monoclinic hafnium dioxide (space group P21/c), Sr substituting for Hf adjacent to W substituting for Hf, ground-state configuration in each charge state by DD-r2SCAN (remark: the supercell may bias an open shell's anisotropy; not checked against measurements) → minimum eigenvalue of the elastic dipole tensor P(q = -2), electron chemical potential at the VBM (positive for a defect that expands the host) 12.8 eV, intermediate principal value of the elastic dipole tensor (positive = expansive) for charge state -2, Fermi level at the VBM 13.8 eV, largest elastic dipole eigenvalue at charge -2, Fermi energy at the valence-band maximum (positive if the lattice expands) 25.0 eV
(101)-oriented α-cristobalite SiO2 with 4.9 single surface silanol groups per square nanometer, etch step (*CH2)2(*O)SiF + HF(g) + NH3(g) → (*CH2)2SiF2 + *OH + NH3(g) (HF breaking the Si-O back bond, with NH3 as the proton's relay; CH2 in place of two of the site's O neighbours), cell area 1.63 nm² by RPBE//r2SCAN+rVV10 (remark: r2SCAN+rVV10 missed its lab check on barriers) → forward barrier from the adsorbed state 2.06 eV, transition-state energy minus the sum of the isolated reactant energies 1.05 eV, transition-state energy relative to the adsorbed products 0.66 eV